Simulation summary

Pt2Si3 (P63/mmc), Bi substituting for Si (6-fold site), 2.38% Bi-doped by r2SCAN+SOC -> near-Fermi-level density of states (DOS, window half-width ≈ 0.4 eV) 0.267 states/eV per atom
infinite-layer CuSrO2, F substituting for O, substituted fraction x = 1/16 by r2SCAN -> near-Fermi-level density of states (DOS, window half-width ≈ 0.4 eV) 0.166 states/eV per atom
D022 TaAl3 (I4/mmm), Mn substituting for Ta, 1 in 9 by optB88-vdW -> near-Fermi-level density of states (DOS, window half-width ≈ 0.4 eV) 0.207 states/eV per atom, DOS spin polarization near EF 6.64 %, net μ_spin per cell 1.886 μB, largest on-site spin moment 2.038 μB
AlB3PAs3 (Pm), neutral As vacancy (site 2 of 3), calculated in a cell of 32 atoms by r2SCAN -> near-Fermi-level density of states (DOS, window half-width ≈ 0.4 eV) 0.115 states/eV per atom
Al8Sc3La (Cm), Hf substituting for Sc (next to 12 Al, 3 La and 1 Sc), substituted fraction x = 1/9 by TM -> near-Fermi-level density of states (DOS, window half-width ≈ 0.4 eV) 0.554 states/eV per atom
MoWTa2S8 (P3m1), Cl substituting for S (site 6 of 8), substituted fraction x = 1/32 by rVV10 -> near-Fermi-level density of states (DOS, window half-width ≈ 0.4 eV) 0.398 states/eV per atom
Ru5Mo2W (Fmm2), neutral antisite Ru on the Mo sublattice, calculated in a cell of 32 atoms by r2SCAN -> near-Fermi-level density of states (DOS, window half-width ≈ 0.4 eV) 0.789 states/eV per atom
AlCu2 (I41/amd) by HISS -> near-Fermi-level density of states (DOS, window half-width ≈ 0.4 eV) 0.183 states/eV per atom
AlTi3C (C2/m) by r2SCAN -> near-Fermi-level density of states (DOS, window half-width ≈ 0.4 eV) 0.650 states/eV per atom
La2Pd2Pb (P4/mbm), Au substituting for Pd, 1 in 12 by mBEEF -> near-Fermi-level density of states (DOS, window half-width ≈ 0.4 eV) 0.558 states/eV per atom
Ni2Nb3 (I4/mmm), neutral antisite Ni on the Nb sublattice (14-fold site), calculated in a cell of 25 atoms by HSE12s -> near-Fermi-level density of states (DOS, window half-width ≈ 0.4 eV) 0.731 states/eV per atom
MnSbTe (P21/c) by BEEF-vdW -> near-Fermi-level density of states (DOS, window half-width ≈ 0.4 eV) 0.631 states/eV per atom, DOS spin polarization near EF -58.60 %, largest on-site spin moment 1.672 μB
TaV2Ir3Rh3Co3 (P-1) by optB86b-vdW -> near-Fermi-level density of states (DOS, window half-width ≈ 0.4 eV) 0.775 states/eV per atom
Sc6PAs5 (C2/m) by SG4 -> near-Fermi-level density of states (DOS, window half-width ≈ 0.4 eV) 0.157 states/eV per atom
CoMoVTi (P4mm), Au substituting for Co, substituted fraction x = 1/8 by HISS -> near-Fermi-level density of states (DOS, window half-width ≈ 0.4 eV) 0.385 states/eV per atom
WTa2Hf2C5 (R-3m), neutral W vacancy, calculated in a cell of 40 atoms by r2SCAN -> near-Fermi-level density of states (DOS, window half-width ≈ 0.4 eV) 0.246 states/eV per atom
Bi3Ba7O2 (I4/mmm), neutral interstitial N, calculated in a cell of 24 atoms by PBEsol -> near-Fermi-level density of states (DOS, window half-width ≈ 0.4 eV) 0.319 states/eV per atom
Sc2SbS (R-3m), Te substituting for S, substituted fraction x = 1/7 by r2SCAN -> near-Fermi-level density of states (DOS, window half-width ≈ 0.4 eV) 0.437 states/eV per atom
NbFeF6 (Fm-3m) by r2SCAN+rVV10 (remark: doubtful: the run may have ended in a false, metastable or unconverged electronic or spin state) -> near-Fermi-level density of states (DOS, window half-width ≈ 0.4 eV) 0.558 states/eV per atom, DOS spin polarization near EF -100 %
Al8Mn4Sc (I4/mmm), neutral antisite Al on the Mn sublattice, calculated in a cell of 26 atoms by PBEsol -> near-Fermi-level density of states (DOS, window half-width ≈ 0.4 eV) 0.613 states/eV per atom
BiIn7Au4 (P-43m) by vdW-DF2 -> near-Fermi-level density of states (DOS, window half-width ≈ 0.4 eV) 0.341 states/eV per atom
Bi2IrLiO6 (R3), Sn substituting for Bi (site 1 of 2), substituted fraction x = 1/8 by r2SCAN+rVV10+SOC -> near-Fermi-level density of states (DOS, window half-width ≈ 0.4 eV) 0.329 states/eV per atom
NiAs-type ScTe (P63/mmc) by WC -> near-Fermi-level density of states (DOS, window half-width ≈ 0.4 eV) 0.791 states/eV per atom
Zr6SiGe5 (C2) by TPSS -> near-Fermi-level density of states (DOS, window half-width ≈ 0.4 eV) 0.370 states/eV per atom
MoRu2Ni (P4/mmm), Al substituting for Ni, 1 in 8 by r2SCAN -> near-Fermi-level density of states (DOS, window half-width ≈ 0.4 eV) 0.810 states/eV per atom
NbTa2V3C6 (P4mm) by PBEsol -> near-Fermi-level density of states (DOS, window half-width ≈ 0.4 eV) 0.473 states/eV per atom
Ga2Sc4CN (P-3m1), neutral antisite N on the Sc sublattice (next to 3 C), calculated in a cell of 32 atoms by optB88-vdW -> near-Fermi-level density of states (DOS, window half-width ≈ 0.4 eV) 0.557 states/eV per atom
Nb3TaN4 (Pmm2) by r2SCAN+rVV10 -> near-Fermi-level density of states (DOS, window half-width ≈ 0.4 eV) 0.188 states/eV per atom
Cu6Co3Ti2Zr (Fmmm) by r2SCAN -> near-Fermi-level density of states (DOS, window half-width ≈ 0.4 eV) 0.404 states/eV per atom, Voigt–Reuss–Hill shear modulus 59.01 GPa, Hill-averaged Young's modulus 159.3 GPa, E_mix (ref. ZrCoCu2 and TiCoCu2, both I4/mmm) 9.040 meV atom⁻¹, Poisson's ratio from the Hill-averaged bulk and shear moduli 0.350, longitudinal wave velocity of the polycrystalline aggregate 5.549 km/s
famatinite-type Cu3SbSe4, As substituting for Sb, substituted fraction x = 1/4 by BEEF-vdW -> near-Fermi-level density of states (DOS, window half-width ≈ 0.4 eV) 0.467 states/eV per atom
AlSc2N (P63/mmc), C substituting for N, 12.5% C-doped by HSE06 -> near-Fermi-level density of states (DOS, window half-width ≈ 0.4 eV) 0.406 states/eV per atom
Ag4Mg6Ba (P-6m2) by r2SCAN -> near-Fermi-level density of states (DOS, window half-width ≈ 0.4 eV) 0.514 states/eV per atom